Computed values

PBEsol+D3 gives ordered AlPSe0.5S2.5 (Cm, no. 8) (remark: doubtful: it includes the strain energy of another functional's geometry) an alloy formation enthalpy from the C2/m parent compounds AlPSe3 and AlPS3 of 17.04 meV/atom. HSE06+D3(BJ) predicts that AlPSeS2 (C2/m, no. 12) has an alloy formation enthalpy from the C2/m parent compounds AlPSe3 and AlPS3 of 32.44 meV/atom.